{"formula": "tantalum", "sg": "Im-3m", "case": "in shear on (123) along [-1-11], other stresses relaxed", "xc": "r²SCAN", "remark": "past the first instability in r2SCAN", "length of the most stretched Ta–Ta bond at 17.5% shear strain [Å]": 3.600, "length of the most stretched Ta–Ta bond at 19.8% shear strain [Å]": 3.641, "length of the most stretched Ta–Ta bond at 21% shear strain [Å]": 3.665, "length of the most stretched Ta–Ta bond at 22.8% shear strain [Å]": 3.698, "length of the most stretched Ta–Ta bond at 24.5% shear strain [Å]": 3.732}